Computed values

| formula | case | functional | remark | result |
|---|---|---|---|---|
| N on O's site in amorphous In-Ga oxide (In:Ga = 3:1) | at an O site originally bonded to Ga at 1.81 Å, Ga at 1.99 Å, In at 2.10 Å, Fermi level at the conduction band minimum, against ½N2 and ½O2 | HSE06 (relaxed in HSE06) | a learned potential made the glass; not checked against measurements, and a related check on crystals missed; one site in one model | defect formation energy E^f[X^q] for q = +1 4.65 eV; defect formation energy E^f[X^q] for q = 0 4.65 eV |
| Ru(CH2CHCH2)2 adsorbed on Ru(0001) | - | optB88-vdW//rev-vdW-DF2 | the same calculation in rev-vdW-DF2 missed its lab check | ΔEf (vs. Ru(s), CH₄(g), H₂(g)) 4.90 eV |